Computed values

monoclinic SnPb4Se2Te3 [C2/m] by r2SCAN => min. internuclear distance 3.064 angstrom
monoclinic Bi2GaIn6 [C2/m] by r2SCAN => min. internuclear distance 3.001 angstrom
monoclinic In3PSb2 [Cm] by r2SCAN => min. internuclear distance 2.578 angstrom
V5Se2S2 [C2/m] by r2SCAN => min. internuclear distance 2.320 angstrom
monoclinic KAs2 [C2/m] by HSE06 => min. internuclear distance 2.444 angstrom
Ga6P2As3Sb [Cm] by HSE06 => min. internuclear distance 2.380 angstrom
monoclinic Al5Ga4Zn [P2/m] by PBEsol => min. internuclear distance 2.761 angstrom
monoclinic CoRh [P2/m] by PBEsol => min. internuclear distance 2.513 angstrom
monoclinic VNbC [C2/m] by r2SCAN => min. internuclear distance 2.080 angstrom
monoclinic ZnSr2O3 [C2/c] by HSE06 => min. internuclear distance 1.950 angstrom
monoclinic In2SrI4 [C2/m] by HSE06 => min. internuclear distance 3.244 angstrom
monoclinic Zr8N3O2 [C2/m] by r2SCAN => min. internuclear distance 2.254 angstrom
monoclinic In5P2As2Sb [Cm] by HSE06 => min. internuclear distance 2.556 angstrom
LaCO [C2/m] by r2SCAN => min. internuclear distance 1.252 angstrom
Ga2AlP3 [Cc] by HSE06 => min. internuclear distance 2.366 angstrom
monoclinic Ga7Cu2Sr3 [C2/m] by r2SCAN => min. internuclear distance 2.521 angstrom
monoclinic Y6GeTe3Se2 [C2/m] by r2SCAN => min. internuclear distance 2.816 angstrom
monoclinic CrTi2HfC4 [C2/m] by r2SCAN => min. internuclear distance 2.120 angstrom
monoclinic Ag2W5 [C2/m] by r2SCAN => min. internuclear distance 2.663 angstrom
monoclinic CuNi2 [C2/c] by r2SCAN => min. internuclear distance 2.449 angstrom
monoclinic InCu5Au6 [P2/m] by r2SCAN => min. internuclear distance 2.644 angstrom
monoclinic Sn4Ni2Co [C2/m] by r2SCAN => min. internuclear distance 2.508 angstrom
WTiSiGe3 [C2] by r2SCAN => min. internuclear distance 2.521 angstrom
monoclinic AuBa2N2 [C2/c] by r2SCAN => min. internuclear distance 1.272 angstrom